Computed values

According to phonons at Γ and the response to a field (r2SCAN+rVV10), Cd2AgLuSe4 (No. 156) (temperature: 300, bands: hse06, carriers: electrons, doping: 19) has a static permittivity, as AMSET was given it of 12.1 and a polar phonon's effective energy of 22 meV.
At the DFT (r2SCAN) level, InY2La (No. 123) shows a formation energy of -0.33 eV per atom.